First-principles data

Within rev-vdW-DF2, scission of surface-bound SiF3CH3 into surface-bound CH3 and SiF3 on Mo(110) (remark: not checked against measurements) is found to have a reaction energy E_rxn, non-interacting separate adsorbates of -1.09 eV.
the reaction cyclo[C(CC)CHCHCCHCH]* + O* → cyclo[C(CC)CCHCCHCH]* + OH* on Ru(10-11) was studied in rev-vdW-DF2 (remark: not checked against measurements), where its reaction energy E_rxn, non-interacting separate adsorbates equals 0.70 eV.